formula & space group & case & theory & remark & result \\
\hline
α-Al2O3(0001) (hydroxylated, 15.3 μ-OH/nm²) & - & ordered monolayer of the aminosilane C15H36N2Si (O-H* + R-SiMe2(NMe2) → O-SiMe2R* + HNMe2, R = 11-aminoundecyl), surface density 2.04 molecules per nm², 2 in each cell & r2SCAN+rVV10 on rev-vdW-DF2 geometries & not checked against measurements & reaction energy per molecule relative to the uncoated surface and gas-phase molecules (negative = favorable) -1.17 eV \\
(100) silicon with a 2×1 dimer reconstruction and every dimer atom singly H-terminated & - & etch step (*Si)2SiI2 + HI(g) → (*Si)SiI3 + *SiH (HI breaking the Si-Si back bond; once the site has reacted with 1 HI), in-plane cell area of 1.18 nm² & RPBE//r2SCAN+rVV10 & not checked against measurements & adsorption energy ΔE_ads of the unreacted species (more negative = more strongly bound) 0.03 eV; product energy minus the sum of the isolated reactant energies -0.14 eV \\
gaseous SeH(NEt2) & - & name: (diethylamido)hydridoselenium & PBE0-D3(BJ)//ωB97X-D3(BJ) & not checked against measurements; the ion is at best metastable & adiabatic ionisation energy 7.33 eV \\
C2H4 adsorbed on bare θ-TaN(0001), ending in Ta & - & coverage 1.12 per nm², intact & r2SCAN+rVV10 & the surface is metastable, as it has a lower form & net Bader charge of the adsorbate -1.05 e; work function shift upon adsorption -0.67 eV \\
GaAs (001) (clean, c(4x4) beta reconstruction) & - & reaction SbH3(g) → SbH2* + H* (dissociative adsorption) at the two atoms of one dimer (bare As and bare As), mid-block dimer, 1.28 nm² periodic cell & transition-state theory on rev-vdW-DF2//r2SCAN+rVV10 & r2SCAN+rVV10 missed its lab check on barriers & log₁₀ of the rate of crossing the barrier from the gas, per free site, in s⁻¹, at p = 1 Torr and T = 400 °C -4.7; log₁₀ of the rate of crossing the barrier from the gas, per free site, in s⁻¹, at p = 1 Torr and T = 550 °C -3.2; log₁₀ of the rate of crossing the barrier from the gas, per free site, in s⁻¹, at p = 1 Torr and T = 700 °C -2.2; log10 k (s⁻¹) for barrier crossing from the adsorbed state, 400 °C 3.4; log10 k (s⁻¹) for barrier crossing from the adsorbed state, 550 °C 5.0; log10 k (s⁻¹) for barrier crossing from the adsorbed state, 700 °C 6.2 \\
a-Ga-Zn-O (cation ratio Ga:Zn = 1:5) & - & Zn atom (neighbours O at 1.86, 2.07 and 2.14 Å; H at 1.61 Å; nearest metal Ga at 2.77 Å; 1.61 Å from the defect) at interstitial H (charge -1; as H on metal; nearest metals Zn at 1.6 Å, Zn at 1.8 Å, Zn at 3.1 Å, Zn at 3.2 Å and Ga at 3.3 Å) & HSE06 ΔSCF on r2SCAN geometries & not checked against measurements; a learned potential made the glass; usually not the lowest form at this charge; without the cell's charged background, about 0.2 eV higher per unit of positive charge & Zn 2p XPS binding energy shift vs. the mean over Zn atoms in the defect-free film -0.12 eV \\
In-Ga-Zn oxide (amorphous, 1:2:1 metal atomic ratio) & - & O atom (bonded to 1 In and 3 Ga at 1.88 to 2.38 Å), defect-free, melt-quenched sample 7 & r2SCAN with semicore states & such values missed their lab check; a learned potential made the glass & ¹⁷O quadrupole coupling C_Q (eQV_zz/h) 2.21 MHz \\
a-In-Ga-O (cation ratio In:Ga = 2:1) & - & In atom (bonded to 6 O; to 7 O without the defect; 2.41 Å from the defect) at an O vacancy holding two H (charge +2; as one H on metal and a hydroxyl; the missing O was bonded to 1 In and 2 Ga; nearest metals Ga at 2.0 Å, Ga at 2.1 Å, In at 2.4 Å, In at 3.0 Å and Ga at 3.7 Å) & HSE06 on r2SCAN geometries & such values missed their lab check, which had only other elements; a learned potential made the glass & indium-115 quadrupolar coupling C_Q -114 MHz \\
N2H4* on CH2CHCH2-precovered Ru(0001), 2.9 CH2CHCH2 nm⁻² & - & A = 1.02 nm² & RPBE//rev-vdW-DF2 & the same calculation in rev-vdW-DF2 missed its lab check on clean surfaces & binding energy to the surface (negative if bound) 0.00 eV; ΔΔE_ads vs. clean surface (positive = weaker binding) 0.79 eV \\
α-quartz SiO2 & - & defect pair of a substitutional Zr impurity at the Si site and a substitutional S impurity at the O site (Zr_{Si}–S_{O}), charge +1, spin 1/2, about C1 symmetry, nucleus: S with 1 Si at 2.13 Å and 1 Zr at 2.75 Å, part of the defect and with the most spin & DD-PBE0 on HSE06 geometries & the isotropic part lacks core polarization & A_iso(³³S) 26.3 MHz; dipolar part T of the ³³S hyperfine tensor (A∥ = A_iso + 2T) 85.1 MHz \\
beta-Si3N4 & P63/m & Pb on Si's site, neutral, 1e20 defects/cm³, averaged over directions & HSE06 (partly with r2SCAN force constants) + T-matrix and Boltzmann transport & the same calculation in r2SCAN missed its lab check; this method makes the pure crystal's conductivity far too high & additional thermal resistivity at 300 K 14 m K/kW \\
(100) face of TiN with no adsorbed species & - & one impact of a neutral 50 eV Ar atom, incident at 30° from the normal, on a line that passes 0.06 Å from N at the top and 1.98 Å from Ti 0.2 Å below the top, slab at 0 K, depths below the host's highest atom, negative above it & r2SCAN molecular dynamics & one trajectory, not a mean & change in potential energy ΔU at t = 262.2 fs 17.31 eV; change in potential energy ΔU at t = 428.2 fs 12.24 eV \\